DFT results

formula	symmetry	system	functional	result
Ca₂AgIn	P4/mmm	-	r2SCAN meta-GGA	density of states within about 0.2 eV of the Fermi level 0.612 states/eV per atom; Drude plasma energy (mean over directions) 5.762 eV; Drude plasma energy (in the basal plane) 5.835 eV; Drude plasma energy (along c) 5.613 eV; resistivity times mean free path, ρλ (mean over directions) 11.67 10⁻¹⁶ Ω m²; resistivity times mean free path, ρλ (in the basal plane) 11.32 10⁻¹⁶ Ω m²
AgLa₃Y₂	P4/mmm	-	DFT (PBEsol)	density of states within about 0.2 eV of the Fermi level 1.527 states/eV per atom; shear modulus (Hill average) 16.29 GPa; Young's modulus (Hill average) 42.84 GPa; elastic constant C11 64.57 GPa; elastic constant C12 16.83 GPa; elastic constant C13 35.17 GPa
A15 Ta₃Au	Pm3̄n	+1% uniaxial deformation along [001], cell otherwise fixed	DFT (PBEsol)	density of states within about 0.2 eV of the Fermi level 1.476 states/eV per atom; energy relative to the unstrained cell 2.118 meV/atom; uniaxial stress, positive in tension 3.952 GPa
VRu₂Zn	P4/mmm	at a pressure of 4 GPa	vdW-DF3-opt2	density of states within about 0.2 eV of the Fermi level 0.672 states/eV per atom; mean Fermi velocity 3.550 10⁵ m/s
Ti3VC2N2	Cmmm	-	HSE06 hybrid DFT	density of states within about 0.2 eV of the Fermi level 0.363 states/eV per atom
Ti6InSi	P-6m2	-	HSE06 hybrid DFT	density of states within about 0.2 eV of the Fermi level 0.457 states/eV per atom
PtPdNi₂Si₂	P4mm	-0.8% uniaxial strain parallel to [001]	HSE06 hybrid DFT	density of states within about 0.2 eV of the Fermi level 0.100 states/eV per atom; energy relative to the unstrained cell 0.786 meV/atom; uniaxial stress, positive in tension -2.361 GPa
TiNbWCu	Pmmm	-	r²SCAN+SOC	density of states within about 0.2 eV of the Fermi level 0.835 states/eV per atom; mean Fermi velocity 3.589 10⁵ m/s
SrNiP	P-6m2	on the lattice of SrPtP	AM05	density of states within about 0.2 eV of the Fermi level 0.760 states/eV per atom; mean Fermi velocity 3.737 10⁵ m/s
VWIr₂	Cmmm	-	rMS-RPBEl	density of states within about 0.2 eV of the Fermi level 0.758 states/eV per atom; mean Fermi velocity 4.901 10⁵ m/s
WGe2	P6222	-	DFT-LDA	density of states within about 0.2 eV of the Fermi level 0.290 states/eV per atom
VPtS₃Te	P3m1	in the SnPtS₃Te lattice	HSE06 hybrid DFT	density of states within about 0.2 eV of the Fermi level 0.194 states/eV per atom; spin polarisation near the Fermi level 56.26 %; largest spin moment on one atom 1.717 μB
BaLa₂O₂	I4/mmm	in the BaY₂O₂ lattice	HSE06 hybrid DFT	density of states within about 0.2 eV of the Fermi level 0.646 states/eV per atom
HfPdNi	I4mm	-	r2SCAN meta-GGA	density of states within about 0.2 eV of the Fermi level 0.669 states/eV per atom; mean Fermi velocity 3.829 10⁵ m/s; Drude plasma energy (mean over directions) 4.732 eV; Drude plasma energy (in the basal plane) 5.264 eV; Drude plasma energy (along c) 3.428 eV; resistivity times mean free path, ρλ (mean over directions) 10.49 10⁻¹⁶ Ω m²
Ag₂In	Cmcm	under biaxial strain of -0.75% in the (001) plane	HSE06 hybrid DFT	density of states within about 0.2 eV of the Fermi level 0.247 states/eV per atom; energy relative to the unstrained cell 0.780 meV/atom; mean in-plane stress, positive in tension -0.728 GPa
CdPtNiPb	F4̄3m	-	DFT-LDA	density of states within about 0.2 eV of the Fermi level 0.489 states/eV per atom; mean Fermi velocity 6.107 10⁵ m/s; shear modulus (Hill average) 19.37 GPa; Young's modulus (Hill average) 55.65 GPa; elastic constant C11 156.5 GPa; elastic constant C12 140.1 GPa